First-principles data

WC run on Mg5In in R32, (10-10) surface, 4.7 Å film (remark: doubtful: it includes the strain energy of another functional's geometry) finished: specific surface energy = 0.88 J/m^2
PET-MAD-S 1.6 (machine-learned potential) run on Bi2MgSr2 (110) surface in Cmc21, 18.8 Å thin film finished: specific surface energy = 0.79 J/m^2
HSE06 run on vacancy-ordered double perovskite ZrCs2Cl6 (111) surface, 12.0 Å thin film finished: specific surface energy = 0.05 J/m^2
HSE06 run on Pb3SSe2 (010) surface in C2/c, 12.8 Å thin film (remark: doubtful: it includes the strain energy of another functional's geometry) finished: specific surface energy = 0.28 J/m^2
r²SCAN run on BiScO3 (001) surface in Pnma, 11.1 Å thin film finished: specific surface energy = 0.95 J/m^2
LDA run on Ca4Sb2N (100) surface in I4/mmm, 4.7 Å thin film (remark: doubtful: it includes the strain energy of another functional's geometry) finished: specific surface energy = 0.80 J/m^2
HSE06 run on Mo2WTa (010) surface in Immm, 9.0 Å thin film (remark: doubtful: it includes the strain energy of another functional's geometry) finished: specific surface energy = 3.26 J/m^2
PBEsol run on SnPd4 (100) surface in Fdd2, 9.6 Å thin film (remark: doubtful: the cells may differ in a second way, such as a distortion that only some of them made, so their differences needn't come from the stated change) finished: specific surface energy = 1.18 J/m^2
HISS+SOC run on IrF3 (11-20) surface in R-3c, 12.4 Å thin film (remark: doubtful: it includes the strain energy of another functional's geometry) finished: specific surface energy = 1.32 J/m^2
BEEF-vdW run on Ba4Zn2In in R-3m, (10-11) surface, 14.6 Å film (remark: doubtful: it includes the strain energy of another functional's geometry) finished: specific surface energy = 0.42 J/m^2
r²SCAN run on GaNiLa2Si2 (010) surface in Imm2, 6.3 Å thin film (remark: doubtful: it includes the strain energy of another functional's geometry) finished: specific surface energy = 1.43 J/m^2
HSE12s run on IrCo4Ni3 in P3m1, (11-20) surface, 6.3 Å film (remark: doubtful: it includes the strain energy of another functional's geometry) finished: specific surface energy = 1.49 J/m^2
r2SCAN+D3(BJ) run on Ag2GeS2Te (010) surface in Imm2, 5.9 Å thin film finished: specific surface energy = 0.42 J/m^2
WC run on V3Rh2 in I4/mmm, (101) surface, 8.6 Å film (remark: doubtful: it includes the strain energy of another functional's geometry) finished: specific surface energy = 3.18 J/m^2
vdW-DF-cx run on SrSeO3 (100) surface in Pnma, 18.7 Å thin film (remark: doubtful: it includes the strain energy of another functional's geometry) finished: specific surface energy = 0.50 J/m^2
HSE06 run on SnIn6Au2 (10-10) surface in P-3m1, 8.0 Å thin film (remark: doubtful: it includes the strain energy of another functional's geometry) finished: specific surface energy = 0.58 J/m^2
r²SCAN run on epsilon1-Cu3Ge in Pmmn, (100) surface, 4.2 Å film finished: specific surface energy = 1.07 J/m^2
vdW-DF-C09 run on Zn2CuAg (11-20) surface in R-3m, 6.9 Å thin film (remark: doubtful: it includes the strain energy of another functional's geometry) finished: specific surface energy = 1.75 J/m^2
HSE06 run on LaBaS2F (100) surface in P4/nmm, 8.3 Å thin film finished: specific surface energy = 0.62 J/m^2
r²SCAN run on La2Ni4P3 in I-4m2, (100) surface, 3.9 Å film finished: specific surface energy = 1.52 J/m^2
r²SCAN run on CdScCsCl6 (11-20) surface in P312, 13.3 Å thin film finished: specific surface energy = 0.19 J/m^2
LDA run on Ga2Ca3Ge2 (010) surface in Immm, 8.9 Å thin film (remark: doubtful: it includes the strain energy of another functional's geometry) finished: specific surface energy = 1.09 J/m^2
HSE06 run on theta-Ga2Cu (001) surface in P4/mmm, 11.5 Å thin film (remark: doubtful: it includes the strain energy of another functional's geometry) finished: specific surface energy = 1.01 J/m^2
PET-OMAD-S (machine-learned potential) run on SnTe3 (110) surface in P4/nmm, 9.3 Å thin film finished: specific surface energy = 0.18 J/m^2
LDA run on HfO2 (010) surface in Pmn21, 10.2 Å thin film (remark: doubtful: it includes the strain energy of another functional's geometry) finished: specific surface energy = 1.38 J/m^2
r²SCAN run on Ga3Sr2 (100) surface in Fdd2, 7.8 Å thin film finished: specific surface energy = 0.69 J/m^2
PET-MAD-S 1.6 (machine-learned potential) run on BaAg2 in P6/mmm, (11-20) surface, 7.2 Å film finished: specific surface energy = 0.65 J/m^2
PET-OMat-S (machine-learned potential) run on Ga3Co2Mn (110) surface in P4/mmm, 3.9 Å thin film finished: specific surface energy = 1.41 J/m^2
r²SCAN run on Ni8SnAs2 in P-1, (100) surface, 4.1 Å film finished: specific surface energy = 1.47 J/m^2
SevenNet-l3i5 (machine-learned potential) run on Ruddlesden-Popper Sr2TiO4 in I4/mmm, (001) surface, 12.5 Å film finished: specific surface energy = 0.65 J/m^2
HISS run on InPt2Ca2 (010) surface in C2/c, 8.5 Å thin film (remark: doubtful: it includes the strain energy of another functional's geometry) finished: specific surface energy = 0.96 J/m^2
HISS+SOC run on CsHO (100) surface in Pnma, 4.4 Å thin film (remark: doubtful: it includes the strain energy of another functional's geometry) finished: specific surface energy = 0.14 J/m^2